First-principles data

crystal; space group; case; theory; result
Cu2NI; C2; (100) surface, 9.3 Å film; DFT-PBEsol; computed band gap 0.00 eV
SnSSe; Cm; -; DFT (LDA); average electron effective mass 0.36 m₀